| Compound | Case | Functional | Remark | Initial-state O 1s binding-energy shift (relative to its element's mean in the defect-free film) [eV] | Initial-state O 1s binding-energy shift (relative to the same atom without the defect) [eV] |
|---|---|---|---|---|---|
| underdense amorphous InGaZnO4 of density 5.53 g/cm³ | O atom (bonded to 1 In, 1 Ga and 2 Zn; 3.64 Å from the defect) at interstitial H (charge -1; as a hydroxyl; nearest metals Zn at 2.6 Å, In at 2.8 Å, Ga at 2.9 Å, Ga at 2.9 Å and In at 3.1 Å) | r2SCAN meta-GGA | not checked against measurements; a learned potential made the glass; it may ionize in a larger cell; metals trap two of the electrons, and in HSE06 such forms are almost never as stable as charge +1; without the cell's charged background, about 0.2 eV higher per unit of positive charge; with the core hole its sign may differ | 0.04 | -0.16 |